r²SCAN run on ordered PtSe1.5Te0.5 (Pm, no. 6), antimony incorporated on the tellurium sublattice, 1 in 4 finished: density of states N(E) averaged over approximately EF ± 0.4 eV = 0.233 states/eV per atom
HSE run on InAl5 intermetallic (P4/mmm, no. 123), silicon incorporated on the aluminum sublattice (site 1 of 3), 1 in 20 finished: density of states N(E) averaged over approximately EF ± 0.4 eV = 0.352 states/eV per atom
r²SCAN run on rock salt indium arsenide, scandium incorporated on the indium sublattice, 1 in 16 finished: density of states N(E) averaged over approximately EF ± 0.4 eV = 0.493 states/eV per atom
HSE run on Ni12AlSi3 (P4/mmm), Pt substituting for Ni (site 3 of 5), 4.17% Pt finished: density of states N(E) averaged over approximately EF ± 0.4 eV = 0.518 states/eV per atom